First-principles data

ZnRh2La2 (space group C2/c) / r²SCAN / average volume of lanthanum atoms by Bader partitioning 22.4 Å^3 / average volume of rhodium atoms by Bader partitioning 23.4 Å^3 / average volume of zinc atoms by Bader partitioning 18.4 Å^3
ZrI2Cl (space group Amm2) / r2SCAN+rVV10 / formation energy from the elements -1.43 eV atom⁻¹
TiCrCa2O6 (space group P21/c) / r2SCAN+U / bandgap pressure coefficient αP 0.6 meV/GPa / theoretical V(dE_g/dV) -0.12 eV / theoretical dE_g^dir/d ln V 0.03 eV / fractional change in magnetic moment per fractional change in volume 0.45 / bulk modulus of elasticity 193 GPa
NiTiTeO6 (space group P-31c) / r2SCAN+U / ab-plane effective electron mass 0.98 m_e / me*[001] 4.1 m_e
Al3V2Ti4N3 (space group C2/c) / r²SCAN / DOS(EF) 0.39 per eV per atom
Hg3Te2Se (space group Imm2) / r2SCAN+rVV10 / electric field gradient Vzz at Te -2.17 ×10²¹ V/m² / asymmetry parameter of the electric field gradient at Te 0.70 / electric field gradient Vzz at Se 2.17 ×10²¹ V/m² / asymmetry parameter of the electric field gradient at Se 0.98
V2MnMgO6 (space group Cm) / r2SCAN+U / AFM–PM transition temperature TN 59 K / T_MFA 198 K / Curie-Weiss temperature θCW -22 K
Fr2LiAs (space group Cmcm) / r2SCAN+rVV10 / electron effective mass m* 0.16 m_e
ScPbCsCl6 (space group P312) / r2SCAN+rVV10 shifted to the HSE06 gap / ordinary-ray index of refraction at a wavelength of 589 nm 1.79 / refractive index for 589 nm light polarised parallel to the c-axis 1.73
BeEuKF6 (space group P21/m) / r2SCAN shifted to the HSE06 gap / absorption threshold for vertical transitions at α = 1 μm⁻¹ 6.21 eV / theoretical absorption onset relative to the band gap 0.80 eV / absorption threshold for vertical transitions at α = 10 μm⁻¹ 6.91 eV / coefficient of direct absorption for 589 nm light 0.00 per μm / maximum theoretical PV efficiency for a 0.5-micrometer-thick absorber (direct absorption only) 0.0 %
CaGaIrO6 (space group P-31c) / r²SCAN / average volume of calcium atoms by Bader partitioning 12.3 Å^3 / average volume of gallium atoms by Bader partitioning 7.0 Å^3 / average volume of iridium atoms by Bader partitioning 10.2 Å^3 / average volume of oxygen atoms by Bader partitioning 13.9 Å^3
ZnEuRbSe3 (space group Cmcm) / HSE / theoretical direct band gap 0.78 eV
HgBiSbS4 (space group C2/m) / r2SCAN+rVV10 / valence band DOS mass 0.68 m_e / effective density of states at the valence band edge at 300 K 1.4e+19 cm⁻³ / energy separation ΔE to the next valence band 0.11 eV
SnSeS (space group P63mc) / r2SCAN+rVV10 / hole effective mass in the ab plane 1.3 m_e / hole effective mass along the c axis 5.2 m_e
BiAgSe2 (space group P-3m1) / r2SCAN+rVV10 shifted to the HSE06 gap / ordinary-ray index of refraction at a wavelength of 589 nm 5.69 / refractive index for 589 nm light polarised parallel to the c-axis 5.14
Cu4Mg2Ca (space group I4/mmm) / r²SCAN / DOS(EF) 0.35 per eV per atom